{"formula": "L12 Ni₃Mn", "sg": "#221", "xc": "HSE06", "remark": "doubtful: it includes the strain energy of another functional's geometry", "formation energy [eV atom⁻¹]": -0.2}